Calculations on GaAlO$_3$ (#33) with derived from our DFT code (r2SCAN) and from the RPA on formation and cohesion (on r2SCAN's orbitals) yield an abs(ΔE$_f$(RPA) − ΔE$_f$(DFT)) of 0.08 eV/atom. With derived from our DFT code (r2SCAN) and from the RPA on formation and cohesion (on r2SCAN's orbitals), we obtain for Hf$_2$Zr$_2$CN$_3$ (#166) an abs(ΔE$_f$(RPA) − ΔE$_f$(DFT)) of 0.09 eV/atom. With derived from VASP (r2SCAN) and from the RPA on formation and cohesion (on r2SCAN's orbitals), we obtain for IrSbTe (P213) an abs(ΔE$_f$(RPA) − ΔE$_f$(DFT)) of 0.02 eV/atom. Calculations on BaNiC$_2$ (#123) with derived from our DFT code (PBEsol) and from the RPA on formation and cohesion (on r2SCAN's orbitals) yield an abs(ΔE$_f$(RPA) − ΔE$_f$(DFT)) of 0.11 eV/atom. With derived from our DFT code (r2SCAN) and from the RPA on formation and cohesion (on r2SCAN's orbitals), we obtain for ScRh$_3$Al (#12) an abs(ΔE$_f$(RPA) − ΔE$_f$(DFT)) of 0.06 eV/atom. With derived from our DFT code (PBEsol) and from the RPA on formation and cohesion (on r2SCAN's orbitals), we obtain for Ti$_2$VCN$_2$ (#71) an abs(ΔE$_f$(RPA) − ΔE$_f$(DFT)) of 0.09 eV/atom. Calculations on TiNi6Si (Fm-3m) with derived from ABINIT (r2SCAN) and from the RPA on formation and cohesion (on r2SCAN's orbitals) yield an abs(ΔE$_f$(RPA) − ΔE$_f$(DFT)) of 0.06 eV/atom. Calculations on SrZr$_2$As$_3$ (#164) with derived from VASP (SCAN) and from the RPA on formation and cohesion (on r2SCAN's orbitals) yield an abs(ΔE$_f$(RPA) − ΔE$_f$(DFT)) of 0.05 eV/atom. With derived from VASP (r2SCAN) and from the RPA on formation and cohesion (on r2SCAN's orbitals), we obtain for NiScF$_7$ (#4) an abs(ΔE$_f$(RPA) − ΔE$_f$(DFT)) of 0.23 eV/atom. Calculations on Sr$_2$ZnAsN (#11) with derived from our DFT code (r2SCAN) and from the RPA on formation and cohesion (on r2SCAN's orbitals) yield an abs(ΔE$_f$(RPA) − ΔE$_f$(DFT)) of 0.05 eV/atom. With derived from our DFT code (r2SCAN) and from the RPA on formation and cohesion (on r2SCAN's orbitals), we obtain for CrTaO4F3 (Cc) an abs(ΔE$_f$(RPA) − ΔE$_f$(DFT)) of 0.19 eV/atom. With derived from VASP (revTPSS) and from the RPA on formation and cohesion (on r2SCAN's orbitals), we obtain for LaIrSi (#198) an abs(ΔE$_f$(RPA) − ΔE$_f$(DFT)) of 0.00 eV/atom.